* theta-Al2O3 (C2/m), nitrogen-vacancy pair (N_{O}–V_{Al}), charge -1, spin 1/2, on the Al site with 4 O at a mean 1.77 Å and the O site with 3 Al at a mean 1.79 Å, about C1 symmetry, nucleus: Al with 5 O at 1.82 to 1.97 Å and 1 N at 2.02 Å, part of the defect, 2.02 Å from the atom with the most spin: HSE (remark: this charge is never the stable one; the sign means little, as η is near 1) aluminum-27 nuclear quadrupole coupling eQV_zz/h -5.52 MHz, asymmetry parameter η 0.98
* non-crystalline In2O3, In atom (bonded to 5 O and 1 H; to 5 O without the defect; 2.08 Å from the defect) at interstitial H (charge -1; as H on metal; nearest metals In at 2.0 Å, In at 2.1 Å, In at 2.4 Å, In at 2.8 Å and In at 3.3 Å): LAK on r²SCAN geometries (remark: such values missed their lab check, which had only other elements; a learned potential made the glass; usually not the lowest form at this charge) ¹¹⁵In nuclear quadrupole coupling constant (C_Q) -145 MHz
* In-Zn-O in the amorphous phase (In:Zn at. ratio 1:3), Zn atom (bonded to 4 O; 3.18 Å from the defect) at interstitial H (charge +1; as a hydroxyl; nearest metals Zn at 2.3 Å, In at 2.5 Å, In at 2.5 Å, In at 2.7 Å and In at 2.8 Å): r²SCAN (remark: not checked against measurements; a learned potential made the glass; without the cell's charged background, about 0.2 eV higher per unit of positive charge; with the core hole its sign may differ) ΔEB(Zn 1s, initial state) with respect to the pristine-film Zn average -0.13 eV, initial-state contribution to the Zn 1s binding energy shift, referenced to the same atom with no defect present 0.08 eV
* bare β-Si3N4(10-10), Cl atom (bonded to B, and to Si of the surface; one of 2 alike) of intact adsorbed BCl3, coverage 0.76 per nm²: PBEsol ΔSCF on r²SCAN+rVV10 geometries (remark: not checked against measurements; at best metastable, as a reacted form is lower; a bond of the surface opens) Cl 2p3/2 core-electron binding energy shift (ΔCEBE) relative to Cl bound to B in an isolated BCl3 molecule 0.13 eV
* subsurface B_i in ScSi(010) (Sc termination), b > a > c, B at 1.7 atoms nm⁻², most stable shallow subsurface site (≤ 2.15 Å): rev-vdW-DF2 (remark: run without spin, though it may be magnetic; metastable, as a structure with a displaced host atom lies over 1 eV lower) maximum host-atom displacement 0.68 angstrom, elastic energy of the host crystal 2.00 eV
* outward diffusion of F at the Si-terminated hexagonal MoSi2(10-11) surface, the most weakly bound atom of an adsorbed layer of 9.8 F atoms/nm² (7 per cell), with the others left on the surface, from its most stable site 2.15 to 4.3 Å deep to that up to 2.15 Å deep: r²SCAN+rVV10 + harmonic transition-state theory on rescaled rev-vdW-DF2 geometries and vibrations (remark: not checked against measurements; metastable, as a structure with a displaced host atom lies lower) log₁₀ k (T = 200 °C, k in s⁻¹) 5.8, log₁₀ k (T = 300 °C, k in s⁻¹) 7.0, log₁₀ k (T = 400 °C, k in s⁻¹) 7.9
* GaP, tellurium-vacancy pair (Te_{P}–V_{P}), charge +1, spin 1/2, about C1 symmetry, nucleus: P with 4 Ga at 2.35 to 2.36 Å, 5.91 Å from the atom with the most spin: PBEsol on HSE06 geometries (remark: this charge is never the stable one; the isotropic part lacks core polarization; in a test radical the isotropic part was over 25% off the all-electron value) isotropic hfcc a(³¹P) 99.1 MHz, ³¹P anisotropic hyperfine coupling constant b (A∥ = a + 2b) 9.48 MHz
* P replacing one Si atom near the interface of the Si4O5N2/Si(001) stack after H addition, 7.7 Å deep in Si, measured from interface 1: r²SCAN (remark: one site in one model; not checked against measurements) E(products) − E(reactants) for passivation by atom exchange with molecular H2, with εF at silicon midgap 1.02 eV
* elementary step RuF5* → RuF4* + F* on RuSi(110) (CsCl structure, Ru/Si termination) precovered with 10.3 F nm⁻², A = 0.97 nm²: harmonic transition-state theory on RPBE//rev-vdW-DF2 (remark: the layer has a lower arrangement that the search missed; the surface itself rearranges; counts from the reactant's rearranged layer; the top may be too high, as its layer is in a higher form than the reactant's; the search may have missed a lower arrangement of the layer; may include a further rebuilding of the surface; the layer is metastable; any barrier to entering the layer is left out; no saddle was found on the path; may be too fast, as any rise to the separated fragments isn't counted) log10 γ (reaction probability per gas-phase collision with the surface, no blocking by the layer, 300 °C) 0.0
* clean C54 TiSi2(001) surface, surface Ti atom (bonded to H and 7 Si, and to C and Al of the adsorbate; 0.1 Å above the adsorbate-free surface's top heavy atom) beside reacted AlMeCl2 (inserted into a surface bond), surface concentration Γ = 0.64 nm⁻²: RPBE ΔSCF on r²SCAN+rVV10 geometries (remark: its lab check passed, but had no case like this; the thin slab distorts; the surface is metastable, as it has a lower form; other products may be lower) Ti 2p3/2 binding energy shift relative to the substrate peak 0.51 eV
* reaction Co(EtCp)2* → Co(EtCp)* + (EtCp)* on Si-terminated CoSi2(111) precovered with 16.1 Si per nm², A = 1.49 nm²: rev-vdW-DF2 (remark: this method missed its lab check on clean surfaces' barriers; DFT didn't follow the whole path) ETS − EIS, with the adsorbed reactant as initial state 1.87 eV, Ea,app (from the gas-phase reactant) 0.12 eV
* cubic InP (F-43m), Te on P's site at the P core of the 90° Shockley partial, Burgers vector 1/6⟨112⟩, line along ⟨110⟩, glide plane (111), core structure: glide set, with the double-period reconstruction, one defect per 16.7 Å of line: HSE06 on r²SCAN geometries (remark: the same calculation in r2SCAN missed its lab check in Si; includes the potential of a charged line, which depends on the cell) segregation energy to the dislocation with EF at VBM + 0.55 eV, sign chosen so that positive means attraction -0.01 eV, segregation energy to the dislocation with EF at VBM + 1.35 eV, sign chosen so that positive means attraction 0.85 eV
* gaseous Co(OAc)3⁺, doublet, cation of: tris(acetato)cobalt: ωB97X-D3(BJ) ZPVE 4.289 eV
* RhCl(PF3)2* → RhCl(PF3)* + PF3* on Rh(211): RPBE//rev-vdW-DF2 (remark: a bond is so stretched that an adsorbate may be little more than its pieces; it probably has a faster way to split; no saddle, as the path falls straight to the products) maximum energy along the proposed reaction path, relative to the adsorbed reactant 0.23 eV
* gas-phase abstraction Mo(PhEt)2 + CH3 → Mo(cyclo[C(CHCH3)CHCHCHCHCH])(PhEt) + CH4, PhEt: ethylbenzene: ωB97X-D3(BJ) first reactant's reacting C–H bond length 1.10 angstrom, Mayer bond index for the C-H bond that reacts in the first reactant 0.94, Hirshfeld atomic charge on molybdenum in reactant 1 0.24 e, reaction-centre C charge in the first reactant by Hirshfeld partitioning -0.07 e
* wurtzite AlN (P63mc), Tc on Al's site, charge -1, spin 5/2, about C3v symmetry, nucleus: Al with 4 N at 1.84 to 1.91 Å, 3.12 Å from the atom with the most spin, mean of 6 alike: HSE (remark: the isotropic part lacks core polarization) isotropic component of the aluminum-27 hyperfine interaction 3.32 MHz, ²⁷Al anisotropic hyperfine constant b (A∥ = a + 2b) 0.47 MHz
* Ru at the Σ3 (112)[1-10] symmetric tilt grain boundary in bcc W, substituting on the most compressed W site, one solute atom per 0.74 nm²: r²SCAN (remark: this method missed its lab check) solute segregation energy, referenced to a substitutional site in bulk W (negative values favour segregation) -0.24 eV
* association complex formed by MoHCl3 and SiH4 in the gas phase before they exchange ligands to yield MoH2Cl2 and SiH3Cl, on the triplet surface: ωB97X-D3(BJ) interatomic distance R(Mo-Cl) for the bond cleaved during the reaction 2.24 angstrom, Mayer bond order of the Mo–Cl bond broken in the reaction 1.07, interatomic distance R(Si-H) for the bond cleaved during the reaction 1.50 angstrom, Mayer bond order of the Si–H bond broken in the reaction 0.81, separation of the molybdenum and hydrogen atoms between which the reaction forms a bond 2.26 angstrom, MBO of the Mo–H bond that forms in the reaction 0.13
* non-crystalline Ga2O3, Ga atom (neighbours O at 1.93, 1.94, 1.95 and 2.09 Å; nearest metal Ga at 2.97 Å; 1.82 Å from the defect) with the most spin in its sphere at an O vacancy holding one H (charge 0; as H on metal; the missing O was bonded to 3 Ga; nearest metals Ga at 1.6 Å, Ga at 1.8 Å, Ga at 2.3 Å, Ga at 3.3 Å and Ga at 3.7 Å): LAK on r²SCAN geometries (remark: not checked against measurements; a learned potential made the glass; the isotropic part lacks core polarization; this form is never the stable one in HSE06) isotropic hyperfine coupling a_iso of gallium-69 2960 MHz, smallest-magnitude principal value of the ⁶⁹Ga hyperfine tensor 2894 MHz, gallium-69 principal hyperfine parameter A of intermediate magnitude 2897 MHz, principal ⁶⁹Ga hyperfine coupling constant of largest magnitude 3087 MHz
* adsorbate-free Cu(111), C atom (bonded to 2 H, N and C) of intact adsorbed AlH3(NEtMe2), surface concentration Γ = 1.14 nm⁻²: r²SCAN ΔSCF on r²SCAN+rVV10 geometries (remark: not checked against measurements; at best metastable, as a reacted form is lower; the hole is probably overscreened in this small cell) core-level C 1s binding-energy shift (relative to C bonded to 2 H, N and C in gaseous AlH3(NEtMe2), after adding the adsorbate-free surface's work function) -0.93 eV, final-state (screening) part of the C 1s shift (relative to C bonded to 2 H, N and C in gaseous AlH3(NEtMe2), after adding the adsorbate-free surface's work function) -2.01 eV
* amorphous mixed oxide of indium, gallium and zinc in the atomic proportions 5:1:6, O atom (bonded to 4 Zn; 3.32 Å from the defect) at an O vacancy (charge 0; the missing O was bonded to 1 In and 3 Zn; nearest metals In at 1.8 Å, Zn at 1.9 Å, Zn at 2.1 Å, Zn at 2.7 Å and Zn at 3.7 Å): LAK on r²SCAN geometries (remark: such values missed their lab check; a learned potential made the glass) C_Q(¹⁷O) 2.60 MHz
* reaction MoO(acac)2(OH)* → MoO(acac)2* + OH* on Mo(111), acac: acetylacetonate: harmonic transition-state theory on r²SCAN+rVV10//rev-vdW-DF2 (remark: the same calculation in rev-vdW-DF2 missed its lab check on barriers; close to its periodic image, so may depend on the cell's size) base-10 logarithm of the forward reaction rate constant in s⁻¹ at 200 °C 9.3, base-10 logarithm of the forward reaction rate constant in s⁻¹ at 300 °C 10.1, base-10 logarithm of the forward reaction rate constant in s⁻¹ at 400 °C 10.6, log10 kb (s⁻¹ per site, unit coverages) at 300 °C 11.0
* wurtzite Al0.75Sc0.25N with Mg on 8.33% of the cation sites and Zr on 8.33% of the cation sites, stress-free, one quasi-random Al28Sc12Zr4Mg4N48 cell: HSE06 on r²SCAN+rVV10 geometries (remark: this method missed its lab check) calculated band gap (counting any defect levels) 3.4 eV
* GaAs, vanadium replacing gallium, ground-state configuration in each charge state: DD-r²SCAN minimum eigenvalue of the elastic dipole tensor P(q = -1), electron chemical potential at the VBM (positive for a defect that expands the host) 0.9 eV, middle of the three eigenvalues of the elastic dipole P, charge state q = -1, Fermi level pinned at the VBM, P > 0 for expansion 0.9 eV, largest elastic dipole eigenvalue at charge -1, Fermi energy at the valence-band maximum (positive if the lattice expands) 4.8 eV
* interstitial H in amorphous Sn-Zn oxide (Sn:Zn = 1:1), mean over samples: r²SCAN (remark: a learned potential made the glass; the activation energy is too high, to judge by measurements on In-Ga-Zn oxides) activation energy for long-range migration out of the deepest trap site, charge +1 1.20 eV
* reaction intermediate of TaH2Br3 + AlH3 → TaH3Br2 + AlH2Br (ligand exchange, gas phase), singlet, with both the reactant and the product bonds: ωB97X-D3(BJ) interatomic distance R(Ta-Br) for the bond cleaved during the reaction 2.62 angstrom, Mayer bond order of the Ta–Br bond broken in the reaction 0.66, interatomic distance R(Al-H) for the bond cleaved during the reaction 1.71 angstrom, Mayer bond order of the Al–H bond broken in the reaction 0.40, separation of the tantalum and hydrogen atoms between which the reaction forms a bond 1.86 angstrom, MBO of the Ta–H bond that forms in the reaction 0.51
* cubic C (Fd-3m), magnesium-oxygen pair (Mg_{C}–O_{C}), net charge +1, electron spin 3/2, roughly Cs local symmetry: PBEsol on HSE06 geometries (remark: the ground state is unsure) total carbon spin population 2.76 electrons, total magnesium spin population 0.13 electrons, total oxygen spin population 0.11 electrons
* amorphous In-Ga-Zn oxide (In:Ga:Zn = 1:1:2), O atom (bonded to 1 In, 1 Ga and 2 Zn; 3.25 Å from the defect) at an O vacancy (charge 0; the missing O was bonded to 2 In and 2 Zn; nearest metals Zn at 1.6 Å, In at 1.9 Å, In at 2.4 Å, Zn at 2.6 Å and Ga at 3.3 Å): LAK on r²SCAN geometries (remark: such values missed their lab check; a learned potential made the glass) C_Q(¹⁷O) 1.76 MHz
* germanium (100) surface in the 2×1 reconstruction with one bromine atom at each end of every dimer, etch step (*Ge)2GeBr2 + HCl(g) → (*Ge)GeBr2Cl + *GeH (HCl breaking the Ge-Ge back bond; once the site has reacted with 1 Br2), in-plane cell area of 1.28 nm²: r²SCAN+rVV10 (remark: not checked against measurements; includes the strain of a crowded layer; one ligand starts as a bridge to another atom) E_ads of the reactant (negative if bound) -0.20 eV
* c-BN, carbon-vacancy pair (C_{N}–V_{B}), charge 0, spin 1, about C3v symmetry, nucleus: B with 3 N at 1.55 to 1.59 Å and 1 C at 1.56 Å, 3.04 Å from the atom with the most spin, mean of 3 alike: DD-PBE0 on HSE06 geometries ¹¹B Fermi contact term A_iso 1.53 MHz, b(¹¹B) (A∥ = a + 2b) 0.54 MHz, CQ(¹¹B) -1.09 MHz, Voronoi spin population of the atom 0.002 electrons
* amorphous In-Ga-Zn oxide (In:Ga:Zn = 3:1:1), O atom (bonded to 2 In and 2 Zn; 2.75 Å from the defect) at interstitial H (charge -1; as H on metal; nearest metals Zn at 1.6 Å, In at 1.9 Å, In at 3.0 Å, In at 3.4 Å and In at 3.5 Å): HSE06 on r²SCAN geometries (remark: such values missed their lab check; a learned potential made the glass; usually not the lowest form at this charge) C_Q(¹⁷O) 2.22 MHz
* monoclinic HfO2, magnesium-tantalum pair (Mg_{Hf}–Ta_{Hf}), in the q = -1 charge state: r²SCAN Bader charge on a single Hf atom at 3.2 Å from the defect centre 2.64 e, Bader charge on a single O atom at 3.3 Å from the defect centre -1.34 e, Bader charge on a single O atom at 3.4 Å from the defect centre -1.38 e, Bader charge on a single O atom at 3.8 Å from the defect centre -1.34 e, Bader charge on a single O atom at 4.0 Å from the defect centre -1.35 e, mean Bader charge on 2 Hf atoms at 4.4 Å from the defect centre 2.65 e